Simulation summary

- Ca2TeCl2 (P-3m1): GLLB-SC (remark: doubtful) hole effective mass (harmonic mean over directions) 0.693 m0
- Ca2AlGeP (P21/m): HLE17 hole effective mass (harmonic mean over directions) 0.268 m0